Calculated properties

As2Se3 [C2/m, No. 12], N incorporated on the Se sublattice (N_Se), Wyckoff letter i, multiplicity 4, bonded to 3 As, mean bond length 2.59 Å / DD-RSH-CAM (remark: this charge state isn't settled) / distance from the N atom to its nearest neighbour, Se (charge +2) 1.77 Å / displacement of the N atom from the lattice site (charge +2) 3.22 Å / distance from the N atom to its nearest neighbour, As (charge -1) 1.88 Å / displacement of the N atom from the lattice site (charge -1) 0.83 Å
γ-InSe [R3m], interstitial N / HSE06 / distance from the N atom to its nearest neighbour, Se (charge +1) 1.88 Å / distance from the N atom to its nearest neighbour, In (charge 0) 2.09 Å / distance from the N atom to its nearest neighbour, In (charge -1) 2.08 Å